Calculated properties

formula, space group, system, functional, result
Sr3GaN3, P63/m, -, r²SCAN, high-frequency relative permittivity 6.06; ionic permittivity 8.00; refractive index n 2.46; Δn 0.457; below-gap reflectance 0.178; electronic contribution to the polarizability 20.1 Å³ per formula unit
Rh2P, Fm-3m, "P 2p core level, reference: CoP, in space group 62", r²SCAN, binding energy E_B (E_F = 0) 129.80 eV; core-level shift 0.30 eV; initial-state term of the binding energy shift ΔE_B 0.00 eV; screening correction to the initial-state core-level shift 0.30 eV